Simulation summary

Within r²SCAN, Tl2Pt3SnS6 in P-3m1 is found to have a mean atoms-in-molecules (AIM) basin volume for Tl of 29.4 Å^3, a mean atoms-in-molecules (AIM) basin volume for Pt of 19.2 Å^3, a mean atoms-in-molecules (AIM) basin volume for Sn of 15.7 Å^3 and a mean atoms-in-molecules (AIM) basin volume for S of 24.8 Å^3.
Pt2FeAl in Pmmm was studied in r²SCAN, where its mean atoms-in-molecules (AIM) basin volume for Pt equals 20.6 Å^3, its mean atoms-in-molecules (AIM) basin volume for Fe equals 10.2 Å^3 and its mean atoms-in-molecules (AIM) basin volume for Al equals 5.2 Å^3.